Simulation summary

DFT-HSE06 predicts that Zn<sub>2</sub>Cd<sub>3</sub>S<sub>3</sub>Se<sub>2</sub> (Imm2, no. 44) has a calculated energy gap of 1.9 eV.
PET-OMat-S (machine-learned potential) gives FeTiH (Pmma, no. 51) a polycrystalline shear modulus in the Voigt-Reuss-Hill approximation of 68.24 GPa, a modulus of elasticity (Hill average) of 179.7 GPa, a Poisson's ratio (Hill) of 0.317, a longitudinal acoustic velocity (polycrystalline average) of 6.429 km/s, a transverse acoustic velocity v<sub>T</sub> in polycrystalline form of 3.330 km/s and a Debye temperature from elastic constants of 525.5 K.